First-principles data

## interstitial C at the asymmetric 35.4° grain boundary (1 -4 1)/(-11 -4 5) (Σ27) in bcc Mo, site ranked 21 of 67 from the most stable by a learned potential, 0.79 solute atoms per nm²
RPBE results
remark: not checked against measurements
segregation energy from its most stable site in bulk Mo (negative if bound): -1.42 eV